DFT results

Q: What does DFT (PBEsol) give for VWO5 (space group C2/c, monoclinic)?
A: The average DOS within approximately ±0.4 eV of the Fermi level is 0.378 states/eV per atom.